First-principles data

Crystal; Space group; Case; Functional; Remark; Result; measured
tetragonal RhIrW2; I4/mmm; -; MACE-MPA-0 (machine-learned potential); -; lowest Γ-point phonon frequency excluding acoustic modes (imaginary reported as negative) 98.44 cm^-1; -
tetragonal Ru2SrGeAs; I4mm; -; GGA-PBEsol; -; lowest Γ-point phonon frequency excluding acoustic modes (imaginary reported as negative) 120.9 cm^-1; -
β-Ga2O3; -; -; GLLB-SC; -; calculated bandgap energy 4.64 eV; band gap 4.6 eV (β)
InTaSe4; P2/c; -; SevenNet-l3i5 (machine-learned potential); -; lowest Γ-point phonon frequency excluding acoustic modes (imaginary reported as negative) 19.59 cm^-1; -
SrGa2Si2; P-3m1; -; PET-OMat-S (machine-learned potential); doubtful: the cell is unstable against strain in DFT; bulk modulus 49 GPa; -
monoclinic ordered Cs0.5Rb1.5PdTe2; C2; -; PBEsol+DMFT; -; "maximum long-time d-shell magnetic moment in the paramagnetic phase 0.000 μB; largest instantaneous d-shell magnetic moment 0.705 μB"; -
orthorhombic ordered In0.8Ga0.2As; Imm2; -; revPBE0; -; calculated Eg^dir 0.982 eV; In0.8Ga0.2As (alloy, F-43m): band gap 0.51 eV (film, 300 K, direct, epitaxial single crystal on (100) GaAs, n = 1e17 to 1e18 cm-3, electroreflectance)
monoclinic GaAu2Ca2; C2/m; -; r²SCAN; -; calculated bandgap energy 0.00 eV; -
orthorhombic GaV5; Cmmm; at the lattice parameters of V5Si; HSE; -; lowest Γ-point phonon frequency excluding acoustic modes (imaginary reported as negative) 144.4 cm^-1; -
Sr4Mg2Sb3As; Cm; -; mBEEF; -; V/N 33.2 Å³/atom; -
Co4Ni2AlIn5; I4/mmm; -; r²SCAN; -; V/N 14.3 Å³/atom; -
3R-MoSSe; R3m; -0.75% biaxial strain in the (0001) plane; PET-OMat-S+D3(BJ) (machine-learned potential); -; "strain energy 1.695 meV/atom; mean in-plane stress (negative in compression) -1.898 GPa"; -
monoclinic AuNaC2; C2/m; -; GGA-PBEsol; doubtful; "average ε∞ 5.240; directionally averaged long-wavelength refractive index 2.289"; -
rhombohedral Ni2FeTe3; R-3c; -; SevenNet-0 (machine-learned potential); -; "polycrystalline shear modulus in the Voigt-Reuss-Hill approximation 16.84 GPa; Hill-averaged Young's modulus 47.86 GPa; maximum phonon frequency at Γ (simulation cell) 175.6 cm^-1; E_mix (ref. FeTe and NiTe, both P63/mmc) -11.04 meV/atom; polycrystalline Poisson's ratio ν (Hill average) 0.421; longitudinal sound velocity vl (polycrystalline) 3.824 km s⁻¹"; -
PtAgCu2; P4mm; -; GGA-PBEsol; -; lowest Γ-point phonon frequency excluding acoustic modes (imaginary reported as negative) 100.8 cm^-1; -
tetragonal Au3V2Nb; P4/mmm; at the lattice parameters of NbV2Rh3; r²SCAN; -; calculated bandgap energy 0.00 eV; -